First-principles data

HSE06-D3(BJ)//r2SCAN+rVV10 run on (001)-(2×1) surface of Si, clean away from the reaction site, reaction PH* → P* + H* (decomposition of an adsorbed fragment; the group's H moves to a surface Si atom that is bonded to its site) bridging neighbouring atoms of two dimers in one row (Si and Si), 2.36 nm² cell (remark: r2SCAN+rVV10 missed its lab check on barriers; a state with two lone dangling bonds may have a lower, spin-polarized form; other bonds change too; the path was followed in a higher electronic state; the surface rearranged as it relaxed) finished: activation barrier (from the start of the path) = 1.10 eV, reverse barrier = 1.09 eV
optB88-vdW//r2SCAN+rVV10 run on amorphous SiO2 with 4.1×10¹⁴ OH/cm², reaction O-H* + HfI4 → O-HfI3* + HI, 1.45 nm² cell (remark: r2SCAN+rVV10 missed its lab check on barriers; one patch of a glass that a learned potential made; the adsorbed and transition states count from slightly different forms of the surface; the slab has a lower form) finished: activation barrier (from the adsorbed state) = 0.49 eV